Simulation summary

1. gas-phase ion-pair formation e⁻ + GaMe(Me-amd) → Ga(Me-amd)⁺ + CH3⁻ + e⁻, Me-amd: N,N'-dimethylacetamidinato: r²SCAN-D4//ωB97X-D3(BJ) (remark: not checked against measurements) thermodynamic threshold (T = 0 K) 8.58 eV
2. gaseous IrH, name: iridium monohydride: PBE0-D3(BJ)//ωB97X-D3(BJ) (remark: not checked against measurements; includes a large, rough spin-orbit shift) electron affinity (vertical) 1.18 eV, electron affinity (adiabatic) 1.19 eV, vertical detachment energy of the anion 1.18 eV
3. a-InGaZnO4, O atom (neighbours Zn at 1.99 Å (which has 4 O), In at 2.01 Å (5 O), In at 2.18 Å (6 O); 3.32 Å from the defect) at an O vacancy (charge 0; the missing O was bonded to 1 In and 3 Zn; nearest metals Zn at 1.6 Å, In at 1.7 Å, Zn at 1.8 Å, Zn at 2.8 Å and Zn at 3.3 Å): r²SCAN ΔSCF (remark: not checked against measurements; a learned potential made the glass; includes a lasting rearrangement of the glass) XPS chemical shift ΔE_b of the O 1s level relative to its mean in the defect-free film -0.55 eV
4. amorphous In-Ga-Zn-O (In:Ga:Zn = 5:1:3), In atom (bonded to 6 O at 2.16 to 2.37 Å), sample 1, generated by quenching, no defect introduced: HSE06 on r²SCAN geometries (remark: such values missed their lab check, which had only other elements; a learned potential made the glass) QCC C_Q for In-115 -157 MHz
5. *CH3CH2C → *CH3CHC + *H over Ru(0001): rev-vdW-DF2 (remark: not checked against measurements) reaction energy with each species adsorbed separately -0.20 eV
6. transition state of the gas-phase ligand exchange Ru(C2H5)Cp(CO)2 + AlI3 → RuCpI(CO)2 + Al(C2H5)I2, on the S = 0 spin surface: ωB97X-D3(BJ) distance between the Ru and C atoms of the bond being broken 3.11 angstrom, Mayer bond order for the Ru-C bond being cleaved 0.14, distance between the Al and I atoms of the bond being broken 2.57 angstrom, Mayer bond order for the Al-I bond being cleaved 0.80, Ru-I distance (forming bond) 3.40 angstrom, Mayer bond order between the bond-forming Ru and I atoms 0.23
7. H_i point defect near the interface of a-Al2O3 on a-InGaZn4O7, within amorphous InGaZn4O7, 3.9 Å off interface 2, attached to 1 O in charge state q = +1, to 1 In and 1 Zn in charge state q = -1, electron chemical potential at the VBM of a-InGaZn4O7, H2 molecules as reference: DFT (r2SCAN) (remark: one site in one model; its depth differs with its charge; not checked against measurements) formation energy (q = -1) 2.60 eV
8. amorphous In-Ga-Zn-O (In:Ga:Zn = 4:1:1), O atom (bonded to 4 In; 2.45 Å from the defect) at an O vacancy (charge +2; the missing O was bonded to 3 In and 1 Ga; nearest metals In at 2.2 Å, In at 2.3 Å, In at 2.4 Å, Ga at 2.4 Å and In at 3.1 Å): LAK on r²SCAN geometries (remark: such values missed their lab check; a learned potential made the glass) ¹⁷O quadrupolar coupling constant C_Q 3.61 MHz
9. α-quartz O2Si in P3221, trigonal, substitutional Ir on the Si site, charge -3, spin 1, about C1 symmetry, nucleus: Si with 4 O at 1.56 to 1.65 Å, 3.36 Å from the atom with the most spin: DD-PBE0 on HSE06 geometries (remark: the ground state is unsure) net spin within the atom's Voronoi cell 0.009 electrons
10. bare Ni(100) following hydrogen adsorption, 12.5 × 10¹⁴ cm⁻² H added, removal of one surface atom as Ni(g), 0.96 nm² supercell: RPBE//r²SCAN+rVV10 (remark: not checked against measurements; an upper bound; its electronic state is in doubt) E_removal (easiest site found, any ligands from the surface) 4.68 eV
11. Ge(111) surface with H termination, reaction SiCl4(g) + H* → SiCl3* + HCl(g) (exchange with a surface group; the two bonds swap partners) at a surface Ge atom, 1.25 nm² supercell: r²SCAN+rVV10 d_Si-Ge (new bond, final state) 2.39 angstrom
12. the reaction Al(CH3)Cl* → Al(CH3)* + Cl* on Co(0001): optB88-vdW//rev-vdW-DF2 (remark: the same calculation in rev-vdW-DF2 missed its lab check) transition-state energy relative to the adsorbed reactant 0.03 eV
13. gas-phase reaction Si(CH3)3(N(CH3)2) + Si(OH)2(OSiH3)2 → Si(CH3)3(OSi(OH)(OSiH3)2) + HN(CH3)2, second reactant: a molecular model of a geminal silanol; surface modeled: silica: ωB97X-D3(BJ) newly formed Si–O bond distance in product 1 1.67 angstrom, Mayer's bond order for the new silicon-oxygen bond in the first-listed product 1.02, Hirshfeld charge of the reaction-site Si atom in the first product 0.46 e, distance between the newly bonded H and N atoms in the second product 1.01 angstrom, MBO(H–N) for the new bond in the second product 0.98
14. bare TiN(100) surface, hydridodimethylaluminium adsorbed, surface cell area 1.16 nm²: r²SCAN+rVV10 (remark: not checked against measurements) molecular adsorption energy (negative if bound) -2.58 eV
15. 4H-CSi, substitutional Be on the C site, at the k site of C, total magnetic moment 1 μ_B for q = +3 and 0 μ_B for q = +2: DD-r²SCAN + one-dimensional multiphonon theory with HSE06 coupling (remark: it has rearranged away from the named sites; a lower electronic state was found; from an extrapolated curve; other routes probably dominate; such values missed their lab check badly, and real capture can be far faster) electron capture cross section by direct multiphonon emission at room temperature for the defect in charge state +3 6.2e-23 cm²
16. gaseous MoCp(NH2)2⁺, cation of: diamido(cyclopentadienyl)molybdenum: ωB97M-V//ωB97X-D3(BJ) (remark: a ground state's spin is unsure) spin degeneracy of the electronic ground state 3